{"compound": "MgZn2-type ScTc2", "system": "neutral Tc-site vacancy (6-fold site), supercell size: 36 atoms", "method": "DFT-r2SCAN", "mean outward shift of the defect site's first shell of neighbours [Å]": -0.084, "largest shift of a host atom [Å]": 0.087}
{"compound": "Rh2CoAl4", "space_group": "P4/mmm", "system": "neutral Al vacancy, 28-atom cell", "method": "DFT-r2SCAN", "mean outward shift of the defect site's first shell of neighbours [Å]": -0.014, "largest shift of a host atom [Å]": 0.056}
{"compound": "LaAg5", "space_group": "F-43m", "system": "neutral antisite Ag on the La sublattice, supercell size: 24 atoms", "method": "DFT-r2SCAN", "mean outward shift of the defect site's first shell of neighbours [Å]": -0.076, "largest shift of a host atom [Å]": 0.100}
{"compound": "Ti5AgAl4", "space_group": "P4/mmm", "system": "neutral Ag-site vacancy, supercell size: 40 atoms", "method": "DFT-r2SCAN", "mean outward shift of the defect site's first shell of neighbours [Å]": -0.003, "largest shift of a host atom [Å]": 0.042}